DFT results

V_O near the a-Al2O3/bixbyite-In2O3(001) interface, 2.5 Å into the bixbyite In2O3 from interface 2, at a site bonded to 4 In by HISS (remark: one site in one model; the same calculation in HSE06 missed its lab check) -> effective correlation energy U (charge +1) 0.03 eV
initially bare GaN(10-10), after replacing 1.0 N per nm² by 3 Br each, removal of one surface atom as GaBr3(g), 0.99 nm² cell by RPBE//r²SCAN+rVV10 (remark: not checked against measurements; an upper bound) -> removal energy (at the easiest site found, with any ligands taken from the surface) 3.07 eV
(110)-oriented CHf surface [Fm-3m], 16.4 Å slab, with a stepped cut in a cell of 4.64 × 6.56 Å, for the outermost C atom by r2SCAN meta-GGA -> Bader charge -1.87 e, shortest C-Hf distance 2.189 Å
nitrogen-vacancy–fluorine complex near the interface of Al2O3-capped GaN(0001), 1.5 Å into the GaN from interface 1, the Ga face, (0001), of GaN against Al2O3 by HSE06 hybrid DFT (remark: one site in one model; the defect moves or rebonds away from this site; includes a wider rearrangement of the stack; its depth differs with its charge; not checked against measurements) -> binding energy (positive if bound) relative to a free F atom (Fermi level at the CBM of GaN) 4.22 eV
amorphous indium gallium oxide with an atomic In:Ga ratio of 1:1, O atom (bonded to 2 In and 1 Ga at 1.91 to 2.11 Å), defect-free, quenched sample 5 by HSE06 on r²SCAN geometries (remark: such values missed their lab check; a learned potential made the glass; the sign means little, as η is near 1) -> quadrupole coupling C_Q of ¹⁷O 4.30 MHz
wurtzite-structured Al0.86B0.14N(0001) thin film with titanium (0001) top and bottom electrodes shorted together, 8 cation planes thick, ordered alloy with zigzag chains of the rarer cation, hcp Ti strained to fit the film, single domain by RPBE on r²SCAN+rVV10 geometries (remark: not checked against measurements; an electrode reconstructed; an interface reacted) -> out-of-plane electric field in the film (negative if it opposes the polarization) 0.0 MV/cm
Al(N(CH3)3) adsorbed on Al/Cu-terminated η2-CuAl(001) (axes b < c < a) by rev-vdW-DF2 -> net Bader charge on the adsorbate 0.52 e, work function change on adsorption (one adsorbate per 1.23 nm²) -1.22 eV, highest harmonic wavenumber of the adsorbate 3038 cm-1
subsurface interstitial H under the Ni-terminated δ-Ni2Si(100) surface, axes b < a < c, the most weakly bound atom of an adsorbed layer of 9.6 H atoms/nm² (5 per cell), with the others left on the surface, most stable site 2.15 to 4.3 Å deep by rev-vdW-DF2 -> vibrational frequency of H in the fixed host (lowest of three modes) 382 cm⁻¹, vibrational frequency of H in the fixed host (middle of three modes) 769 cm⁻¹, vibrational frequency of H in the fixed host (highest of three modes) 1199 cm⁻¹
CuBr(110) surface, reaction Cu* + Br* + NH3(g) → Cu vacancy + CuBr(NH3)(g) at a top Cu atom (originally bonded to 3 Br), 1.78 nm² cell by r²SCAN+rVV10 (remark: not checked against measurements; the whole slab distorted, so it may not be the real surface) -> overall reaction energy per atom removed 0.88 eV
Ta4N3 [I4/mmm], H migration by the interstitial mechanism, no tunneling, in the fastest direction, within the (001) plane, under 1 bar of H2, as if the solution stayed dilute and no compound formed by PBEsol + harmonic transition-state theory on rescaled r²SCAN geometries and vibrations (remark: not checked against measurements; beyond the dilute limit, so only a formal value) -> log10 of the permeability in atoms/(m s) (100 °C) -18.4, log10 of the permeability in atoms/(m s) (400 °C) -1.4, log10 of the permeability in atoms/(m s) (800 °C) 6.4
initially bare Mo(110), then modified (added Cl: 7.2 per nm²), recoil ejection of MoCl2 from the surface, kick along the outward normal to the group MoCl2 as a whole with ligands that it shared with its neighbours, which has 10 Mo-Mo and 4 Cl-Mo bonds to the surface and whose Mo lies 1.90 Å below the highest atom, 0.84 nm² cell at 0 K, one trajectory after a recoil of 9.827 eV by r²SCAN molecular dynamics -> greatest force pulling the MoCl2 back 4.79 eV/Å, rise of the MoCl2 at the greatest force 1.01 Å, angle of its flight from the normal (as the MoCl2 comes clear) 34 degrees, kinetic energy of its lateral motion (as the MoCl2 comes clear) 0.16 eV, kinetic energy of its rotation and vibration (as the MoCl2 comes clear) 0.14 eV, kinetic energy of the slab (as the MoCl2 comes clear) 0.70 eV
otherwise clean GaAs(110), reaction Al(CH3)2* → AlCH3* + CH3* (decomposition of an adsorbed fragment; the group's CH3 moves to a surface Ga atom that is bonded to its site, and its Al atom bonds to a surface As atom that is two bonds from its site) at two bonded surface atoms (Ga-CH3 and As-Al(CH3)2), 1.35 nm² cell by r²SCAN+rVV10 (remark: this method missed its lab check on barriers; the surface rearranged as it relaxed) -> activation barrier (from the start of the path) 0.50 eV, reverse barrier 0.15 eV
alpha-Al2O3, Ga-O pair (Ga_Al–O_i), charge +1, spin 1/2, about C1 symmetry by DD-PBE0 on HSE06 geometries -> net spin on all the Al atoms 0.00 electrons, net spin on all the Ga atoms 0.00 electrons, net spin on all the O atoms 1.01 electrons
MgCp2 on bare Ta(110), coverage 0.81 per nm², intact by rev-vdW-DF2 (remark: the same calculation in r2SCAN+rVV10 missed its lab check; partly dissociated, with a bond stretched by over 18%; at best metastable, as a reacted form is lower in r2SCAN+rVV10) -> adsorption energy (negative if bound) -3.46 eV
alpha-quartz SiO2 [P3221], S on O's site next to Sn on Si's site, net spin 0 μB at charge +2 and 1 μB at charge +1, in a metastable form at charge +2 by HISS (remark: it has rearranged away from the named sites; one charge is never the lowest (negative U); a lower electronic state was found; such values missed their lab check) -> relaxation energy (charge +2, from the geometry of charge +1) 2.81 eV, relaxation energy (charge +1, from the geometry of charge +2) 3.91 eV
interstitially incorporated Ni in amorphous MgSiO3, charge +1, Fermi level at mid-gap, mean over cells' lowest sites by DD-PBE0 on r²SCAN geometries (remark: not checked against measurements; a learned potential made the glass; the glass settled further in some cells) -> solution energy (against a free Ni atom) -3.02 eV
the reaction Rh(hfac)(CO)2* → Rh(CF3C(O)CC(CF3)O)(CO)2* + H* on Rh(211) precovered with 5.6 CH3 per nm², 1.78 nm² cell, hfac: hexafluoroacetylacetonate by harmonic transition-state theory on rev-vdW-DF2 (remark: this method missed its lab check on clean surfaces' barriers; may be too fast, as any rise to the separated fragments isn't counted) -> log10 of the forward rate constant in s⁻¹ (200 °C) 2.8, log10 of the forward rate constant in s⁻¹ (300 °C) 4.4, log10 of the forward rate constant in s⁻¹ (400 °C) 5.6, log10 of the reaction probability per collision from the gas (300 °C, if the layer doesn't block it) 0.0
WO2Cl2* on CH3-precovered Si-terminated t-WSi2(112) (4.8 CH3 per nm²), 1.24 nm² cell by r²SCAN+rVV10//rev-vdW-DF2 (remark: the same calculation in rev-vdW-DF2 missed its lab check on clean surfaces; the surface itself rearranges; the layer rearranges into a higher form than its reference, and a lower one may exist; it may split as it lands) -> change in adsorption energy from the clean surface (positive if weaker) 1.88 eV
hydroxylated monoclinic HfO2(-111), with 2.3 terminal OH and 2.3 bridging OH per nm², then modified (OH replaced by F: 3.1 per nm²), recoil ejection of HfF from the surface, kick along the outward normal to the group HfF as a whole with ligands that it shared with its neighbours, which has 6 Hf-O and 1 F-Hf bonds to the surface and whose Hf lies 2.66 Å below the highest atom, 1.31 nm² cell at 0 K by r2SCAN meta-GGA (remark: not checked against measurements) -> frozen-atom removal energy (to take neutral HfF far away with every atom frozen) 21.06 eV
clean (-111) face of ZrO2 in the monoclinic phase, C atom (bonded to 3 H and N; C-N 1.45 Å) of intact adsorbed Ti(NMe2)4, coverage 0.75 per nm² by r²SCAN on r²SCAN+rVV10 geometries -> Bader charge of C (ground state) 0.39 e, Bader charge of C (with the core hole, counting its charge) -0.78 e, adsorbate's gain of Bader electrons with the core hole (which overstates the charge transfer) 0.17
aqueous Si–N cleavage of the Si(NH2)F2-NHSiH3 cluster model of SiN_x with water as the reactant and NH3 as the promoter, 3 further explicit waters, etchant at 1 mol/L, associative path by ωB97M-V/SMD//B3LYP-D4 (remark: this method missed its lab check) -> electronic energy of the product complex relative to the separated reactants -119.0 kJ/mol
an extra Ag atom in amorphous La2O3, charge +1, Fermi level at mid-gap, mean over cells' lowest sites by HSE06 on r²SCAN geometries (remark: not checked against measurements; a learned potential made the glass; the glass settled further in some cells) -> solution energy (against a free Ag atom) -1.55 eV
Al(CH3)2 on Al-terminated Al3Ta(110) with a preadsorbed CH3O density of 8.6 × 10¹⁴ cm⁻², 1.4 nm² cell by rev-vdW-DF2 (remark: this method missed its lab check on clean surfaces; the surface itself rearranges; the layer rearranges into a higher form than its reference, and a lower one may exist; an adsorbed state may be short-lived; the layer has a lower arrangement that the search missed; it binds differently on the clean surface) -> change in adsorption energy from the clean surface (positive if weaker) 0.25 eV
hydrolysis of the Si–O bond in the SiO2 cluster model SiF3-OSi(OH)3 by H2O in aqueous solution, 2 further explicit waters, in pure water, associative path by ωB97M-V/SMD//B3LYP-D4 (remark: this method missed its lab check) -> Gibbs energy of the reactant complex relative to the separated reactants (25 °C) 10.2 kJ/mol, Gibbs energy of the first transition state relative to the separated reactants (Si-O forms, 25 °C) 20.7 kJ/mol, Gibbs energy of the first intermediate relative to the separated reactants (adduct, 25 °C) 3.6 kJ/mol, Gibbs energy of the second transition state relative to the separated reactants (H transfer, 25 °C) 10.7 kJ/mol, Gibbs energy of the second intermediate relative to the separated reactants (adduct, 25 °C) 10.3 kJ/mol, Gibbs energy of the third transition state relative to the separated reactants (H transfer, 25 °C) 27.6 kJ/mol
SiO2 on 4H-SiC(1-100), Si atom (bonded to 4 O at 1.59 to 1.65 Å; 3.3 Å from the defect's centre; 2.0 Å into the amorphous SiO2 from the interface) at a Si dangling bond (backed by three C) (charge 0; spin moment 1 μB; 0.4 Å into the 4H-SiC from the interface) in a stack by PBEsol ΔSCF on HSE06 geometries (remark: atoms' shifts narrowly missed their lab check; one small model of the interface; the frozen core made Si's shifts 12% too large in test molecules) -> initial-state part of the Si 2p shift (relative to the same atom without the defect) 0.01 eV, final-state (screening) part of the Si 2p shift (relative to the same atom without the defect) -0.04 eV
Ru at the Σ3 (112)[1-10] symmetric tilt grain boundary in fcc Ir, substituting for Ir, 2.76 solute atoms per nm² by r²SCAN + Landauer transport (remark: this method missed its lab check on pure metals' clean boundaries; the solute hardly binds there; the solute's site lies off the boundary plane; may not be converged) -> specific resistance added to the clean boundary's 0.024 fΩ m², specific resistance 0.598 fΩ m², mean electron reflection probability 54.5 %, Landauer conductance per area 0.9100 ×10¹⁵ S/m²
gaseous BMe3(thf), name: trimethyl(tetrahydrofuran)boron by PBE0-D3(BJ)//ωB97X-D3(BJ) (remark: not checked against measurements) -> vertical ionization energy 9.10 eV, adiabatic ionization energy 7.84 eV
amorphous In-Zn oxide (In:Zn = 1:1), Zn atom (bonded to 4 O; 2.72 Å from the defect) at interstitial H (charge -1; as a hydroxyl; nearest metals Zn at 2.5 Å, Zn at 2.7 Å, In at 2.8 Å, In at 2.8 Å and In at 3.0 Å) by LAK on r²SCAN geometries (remark: such values missed their lab check; a learned potential made the glass; it may ionize in a larger cell; metals trap two of the electrons, and in HSE06 such forms are almost never as stable as charge +1) -> quadrupole coupling C_Q of ⁶⁷Zn 10.1 MHz
clean Cu(111), N atom (bonded to 2 C and P; one of 3 alike) of intact adsorbed P(NMe2)3, coverage 1.14 per nm² by r²SCAN ΔSCF on r²SCAN+rVV10 geometries (remark: not checked against measurements) -> initial-state part of the N 1s shift (relative to N bonded to 2 C and P in gaseous P(NMe2)3, after adding the adsorbate-free surface's work function) 2.07 eV
clean (110) surface of GaSb, reaction CBr4(g) → CBr3* + Br* (dissociative adsorption; CBr3 goes to the Sb atom and Br to the Ga atom) at two bonded surface atoms (bare Ga and bare Sb), 1.58 nm² cell by r²SCAN+rVV10 (remark: not checked against measurements) -> adsorption energy before reaction (negative if bound) -0.61 eV, reaction energy (from the separated reactants to the product) -2.40 eV
a 3-atom Ru cluster on Ge(100)-(2×1), with one H on each dimer atom, lowest form found, including any reaction with the surface by rev-vdW-DF2 (remark: the same calculation in r2SCAN+rVV10 missed its lab check; it reacts with the surface, and a lower structure may well be missing) -> binding energy per atom against isolated adatoms (positive if bound) 0.19 eV
amorphous In-Ga-Zn-O (In:Ga:Zn = 2:1:3), O atom (neighbours In at 2.07 Å (which has 5 O), In at 2.16 Å (5 O), In at 2.21 Å (6 O), Zn at 2.37 Å (6 O)), defect-free, quenched sample 2, 1 eV broadening, energy scale calibrated to ZnO's measured peak by r²SCAN with half a core hole (remark: not checked against measurements; a learned potential made the glass) -> peak cross-section of the O K-edge absorption (1st of 3 peaks) 0.95 Mb, peak cross-section of the O K-edge absorption (2nd of 3 peaks) 1.17 Mb, peak cross-section of the O K-edge absorption (3rd of 3 peaks) 0.82 Mb